First-principles data

bilayer of α-In2Se3-type In2S3 (fourfold side up) on α-In2Se3-type In2S3 (fourfold side down) in AbBcA AbCcA stacking, stacking written from the bottom layer up, anion sites capitalized / r2SCAN+rVV10 (remark: not checked against measurements) / energy relative to AbBcA BcAaB stacking: 91.97 meV per unit cell / interlayer distance between facing atomic planes: 3.778 Å
a bilayer of α-In2Se3-type Ga2Se3 (fourfold side up) on α-In2Se3-type Ga2Se3 (fourfold side down) in AbBcA CaBbC stacking, sites lettered from the bottom, anions in capitals / rev-vdW-DF2 (remark: not checked against measurements; sensitive to the choice of valence shells) / energy relative to AbBcA BcAaB stacking: 16.67 meV per unit cell / interlayer distance between facing atomic planes: 3.168 Å